formula & case & functional & remark & 0 K thermochemical threshold energy [eV] \\
\hline
gas-phase dissociative electron attachment e⁻ + Te(SiMe3)Cl → TeCl + SiMe3⁻ & - & ωB97M-V//ωB97X-D3(BJ) & not checked against measurements & 1.98 \\
gas-phase dissociative ionization e⁻ + GeMe3(OPh) → GeMe3 + OPh⁺ + 2 e⁻ & - & r2SCAN-D4//ωB97X-D3(BJ) & not checked against measurements & 11.90 \\
gas-phase dissociative electron attachment e⁻ + NMe2Pr → nPr⁻ + NMe2 & parent molecule: N,N-dimethylpropylamine & r2SCAN-D4//ωB97X-D3(BJ) & not checked against measurements & 3.08 \\
gas-phase reaction e + HfOCl2 → HfOCl + Cl⁺ + 2e & - & PBE0-D3(BJ)//ωB97X-D3(BJ) & not checked against measurements & 17.85 \\
gas-phase dissociative electron attachment e⁻ + MoO2Cl(OEt) → MoO2(OEt) + Cl⁻ & - & B2GP-PLYP-D3(BJ)//ωB97X-D3(BJ) & not checked against measurements & 0.93 \\
the gas-phase dissociative electron attachment e⁻ + MoHF → MoF + H⁻ & - & B2GP-PLYP-D3(BJ)//ωB97X-D3(BJ) & not checked against measurements & 2.02 \\
gas-phase dissociative electron attachment e⁻ + GeMe(OH) → GeMe⁻ + OH & - & ωB97M-V//ωB97X-D3(BJ) & not checked against measurements & 3.67 \\
the gas-phase dissociative ionization e⁻ + W(PF3)2 → W(PF3) + PF3⁺ + 2 e⁻ & - & ωB97M-V//ωB97X-D3(BJ) & not checked against measurements; a ground state's spin is unsure & 13.06 \\
gas-phase reaction e + YCl2Br → YCl2 + Br⁺ + 2e & - & r2SCAN-D4//ωB97X-D3(BJ) & not checked against measurements & 16.51 \\
electron-impact ion-pair formation from gas-phase SiH(NiPr2) yielding SiH⁻ and rearranged NiPr2⁺ & - & PBE0-D3(BJ)//ωB97X-D3(BJ) & not checked against measurements & 7.71 \\
the gas-phase ion-pair formation e⁻ + InHFCl → InHCl⁺ + F⁻ + e⁻ & - & B2GP-PLYP-D3(BJ)//ωB97X-D3(BJ) & not checked against measurements & 8.77 \\
gas-phase dissociative ionization e⁻ + BH2(vinyl) → BH2⁺ + C2H3 + 2 e⁻ & - & r2SCAN-D4//ωB97X-D3(BJ) & not checked against measurements & 13.24 \\
gas-phase negative ion formation via e⁻ + InOF → InF + O⁻ & - & B2GP-PLYP-D3(BJ)//ωB97X-D3(BJ) & not checked against measurements & 0.61 \\
the gas-phase dissociative ionization e⁻ + Nb(NEt2)2 → Nb(NEt2)⁺ (rearranged) + NEt2 + 2 e⁻ & - & ωB97M-V//ωB97X-D3(BJ) & not checked against measurements & 9.22 \\
gas-phase ion-pair formation e⁻ + n-C4H10 → nBu⁺ (rearranged) + H⁻ + e⁻ & parent molecule: butane & r2SCAN-D4//ωB97X-D3(BJ) & not checked against measurements & 10.48 \\
gas-phase ion-pair formation e⁻ + Ge(CH2Ph)Cl3 → Ge(CH2Ph)Cl2⁺ + Cl⁻ + e⁻ & - & r2SCAN-D4//ωB97X-D3(BJ) & not checked against measurements & 7.64 \\
RhClBr⁺ + Br + 2e⁻ channel in electron ionization of gaseous RhClBr2 & - & r2SCAN-D4//ωB97X-D3(BJ) & not checked against measurements; a ground state's spin is unsure & 11.57 \\
gas-phase dissociative electron attachment e⁻ + InHEt2 → InEt2 + H⁻ & - & r2SCAN-D4//ωB97X-D3(BJ) & not checked against measurements & 2.16 \\
LaBr2⁺ + Br + 2e⁻ channel in electron ionization of gaseous LaBr3 & - & PBE0-D3(BJ)//ωB97X-D3(BJ) & not checked against measurements & 10.57 \\
B(CF3)Cl⁻ + Cl dissociation channel of electron attachment to an isolated B(CF3)Cl2 molecule & - & CCSD(T)//ωB97X-D3(BJ) & not checked against measurements; a ground state's spin is unsure & 3.58 \\
gas-phase dissociative ionization e⁻ + SiH3(nBu) → SiH2(nBu) + H⁺ + 2 e⁻ & - & B2GP-PLYP-D3(BJ)//ωB97X-D3(BJ) & not checked against measurements & 17.43 \\
gas-phase dissociative electron attachment e⁻ + SiH3(OMe) → SiH3⁻ + OCH3 & - & CCSD(T)//ωB97X-D3(BJ) & not checked against measurements & 3.36 \\
gas-phase dissociative electron attachment e⁻ + SiH2(NEtMe) → SiH2⁻ + NEtMe & - & r2SCAN-D4//ωB97X-D3(BJ) & not checked against measurements & 1.69 \\
gas-phase dissociative ionization e⁻ + AsH2(vinyl) → AsH2⁺ + C2H3 + 2 e⁻ & - & B2GP-PLYP-D3(BJ)//ωB97X-D3(BJ) & not checked against measurements & 12.37 \\
gas-phase dissociative ionization e⁻ + Ir(C5Me5)(cod) → Ir(C5Me5)⁺ + cod + 2 e⁻ & cod: 1,5-cyclooctadiene & PBE0-D3(BJ)//ωB97X-D3(BJ) & not checked against measurements & 10.92 \\
the gas-phase dissociative ionization e⁻ + VOBr3 → VOBr2⁺ + Br + 2 e⁻ & - & B2GP-PLYP-D3(BJ)//ωB97X-D3(BJ) & not checked against measurements & 12.18 \\
gas-phase dissociative ionization e⁻ + Ni(CO)2(NMe3) → Ni(CO)2⁺ + NMe3 + 2 e⁻ & - & PBE0-D3(BJ)//ωB97X-D3(BJ) & not checked against measurements; the double hybrid and the other functionals disagree & 8.52 \\
the gas-phase dissociative ionization e⁻ + C5F10O → i-C3F7⁺ + CF3CO + 2 e⁻ & parent molecule: perfluoro(3-methyl-2-butanone) & r2SCAN-D4//ωB97X-D3(BJ) & - & 13.05 \\
gas-phase SiF⁺ production via e⁻ + SiF(NH3) → SiF⁺ + NH3 + 2e⁻ & - & CCSD(T)//ωB97X-D3(BJ) & not checked against measurements & 8.08 \\
gas-phase Ir(NH3)⁺ production via e⁻ + Ir(CO)(NH3) → Ir(NH3)⁺ + CO + 2e⁻ & - & PBE0-D3(BJ)//ωB97X-D3(BJ) & not checked against measurements & 10.46 \\
the gas-phase dissociative ionization e⁻ + SnMe(SiH3) → SnMe⁺ + SiH3 + 2 e⁻ & - & B2GP-PLYP-D3(BJ)//ωB97X-D3(BJ) & not checked against measurements & 8.93 \\
gas-phase ion-pair formation e⁻ + SiPh(OMe)2 → SiPh(OMe)⁺ + OCH3⁻ + e⁻ & - & B2GP-PLYP-D3(BJ)//ωB97X-D3(BJ) & not checked against measurements & 9.34 \\